Calculations on FeCo3Pt [P21/m, monoclinic] (+0.75% equibiaxial strain in (001)) with PET-OMat-S (machine-learned potential) yield an energy difference ΔE with respect to the unstrained lattice of 0.903 meV/atom and a mean in-plane stress (negative in compression) of 1.566 GPa.
With LDA, we obtain for C3H20N4S10 [Fmm2] (at 0.5 GPa) a theoretical smallest valence-to-conduction band gap at the same k-point of 1.460 eV.
With rVV10, we obtain for CH4N2Te [Pnma, orthorhombic] an electron effective mass m* of 1.08 m0.
Calculations on PtTaF6 [Fm-3m] with PBEsol yield a ΔHf of -2.15 eV atom⁻¹.
Calculations on Zr3Ta4C7 [R3m, rhombohedral] (-4.5% equibiaxial strain in (0001)) with r2SCAN yield an electronic density of states near the Fermi level (within about 0.4 eV) of 0.247 states/eV per atom, an energy difference ΔE with respect to the unstrained lattice of 99.19 meV/atom and a mean in-plane stress (negative in compression) of -31.37 GPa.
Calculations on Ti2PtNiCu2Al2 [P-4m2, tetragonal] with PBEsol yield a lowest zone-center optical phonon frequency (negative if imaginary) of 67.08 cm⁻¹.
With r2SCAN, we obtain for K2NiCl5 [I4mm] a magnetization M of 0.12 μB/atom.
With r2SCAN, we obtain for LaPd2Sb [Fm-3m, cubic] an electronic density of states near the Fermi level (within about 0.2 eV) of 0.318 states/eV per atom and a mean magnitude of the group velocity on the Fermi surface of 5.304 10⁵ m/s.
With MACE-MPA-0 (machine-learned potential), we obtain for Mg3Pd4Hg2 [P-3m1, trigonal] an average volume per atom of 17.6 Å³ per atom.
With PBEsol, we obtain for TaW2Al5 [P4/mmm, tetragonal] (remark: without LO-TO splitting) a highest Γ-point phonon frequency of 353 cm⁻¹.
With PBEsol, we obtain for RuPd4NiSi3 [Amm2, orthorhombic] a Debye temperature from elastic constants of 305.6 K.
Calculations on TaW4Cr4 [I4/mmm, tetragonal] (at a pressure of 6 GPa) with PBEsol yield an average volume per atom of 13.7 Å³ per atom.